HSE06 (relaxed in HSE06) + transition-state theory with r²SCAN prefactors run on single hydrogen atom at an oxygen vacancy site in a-Ga2O3, averaged over sites (remark: a learned potential made the glass; not checked against measurements) finished: order of magnitude (log10) of the per-second rate of the lowest-barrier hop from H on metal to hydroxyl at 100 °C, charge +1 = -4.4, order of magnitude (log10) of the per-second rate of the lowest-barrier hop from H on metal to hydroxyl at 250 °C, charge +1 = 0.5, order of magnitude (log10) of the per-second rate of the lowest-barrier hop from H on metal to hydroxyl at 400 °C, charge +1 = 3.3
CCSD(T)//ωB97X-D3(BJ) run on gas-phase dissociative electron attachment e⁻ + SiH2(OiPr) → SiH(OiPr)⁻ + H (remark: not checked against measurements) finished: thermochemical onset at 0 K = 1.91 eV
r2SCAN meta-GGA run on amorphous form of InGaZnO4, O atom (bonded to 3 In and 1 Zn; 3.39 Å from the defect) at interstitial H (charge -1; as H on metal; nearest metals Zn at 1.7 Å, In at 1.8 Å, Ga at 2.9 Å, Zn at 3.0 Å and In at 3.2 Å) (remark: such values missed their lab check; a learned potential made the glass; usually not the lowest form at this charge; includes a lasting rearrangement of the glass; the sign means little, as η is near 1) finished: electric quadrupole coupling constant C_Q of the O-17 nucleus = -1.75 MHz, quadrupolar asymmetry parameter η_Q = 0.95
ωB97M-V/C-PCM//B3LYP-D4 run on the aqueous cleavage of the Si-F bond of Si(OSiH3)3-F (a cluster model of fluorinated SiO2) by water (helped by NH4⁺), 3 further explicit waters, etchant at 1 mol/L, associative path (remark: this method missed its lab check) finished: Gibbs free energy barrier at 25 °C (largest rise from the reactants or any preceding minimum) = 98.6 kJ mol⁻¹, log10 of the reaction rate per bond in 1/s from the Eyring equation at 25 °C with 1 M etchant = -4.5
PBEsol on r²SCAN geometries run on TiN(001)/m-ZrO2(010)/TiN(001) stack with 5.5 extra O atoms per nm², model's only O atom bonded to three Zr and one Ti in the monoclinic ZrO2(010) in a stack (remark: atoms' shifts narrowly missed their lab check; one small model of the interface; the shift's zero is unsure by a few tenths of an eV) finished: initial-state O 1s binding-energy shift (relative to the mean line 3 to 5.5 Å from the metal in the monoclinic ZrO2(010)) = 0.10 eV
one-shot HSE06 on r²SCAN+rVV10 orbitals and geometries run on (100)-cut slab of B1-MgO (Fm-3m) with 8 cationic layers and vacuum on both sides, unpassivated (remark: not checked against measurements) finished: E_surf (mean of both faces) = 0.98 J/m^2, energy relative to the bulk rock salt (Fm-3m) phase = 134.1 meV per cation
rev-vdW-DF2 run on Al-terminated Al3Ti(110) slab carrying adsorbed Al(N(CH3)2)(C2H5)2 (remark: some starts fell apart, so it may be short-lived) finished: longest carbon-nitrogen bond length in the adsorbate = 1.48 Å
r²SCAN ΔSCF on r²SCAN+rVV10 geometries run on dried a-SiO2 with strained, exposed Si atoms and 1.4 free OH groups per nm², C atom (bonded to 2 H, N and C) of intact adsorbed BuNH2, adsorption density 0.69 nm⁻² (remark: not checked against measurements; one small patch, and a learned potential made the glass; the surface is metastable, as it has a lower form) finished: core-level C 1s binding-energy shift (relative to C bonded to 2 H, N and C in gaseous BuNH2) = 1.25 eV, initial-state part of the C 1s shift (relative to C bonded to 2 H, N and C in gaseous BuNH2) = 2.03 eV, final-state (screening) part of the C 1s shift (relative to C bonded to 2 H, N and C in gaseous BuNH2) = -0.78 eV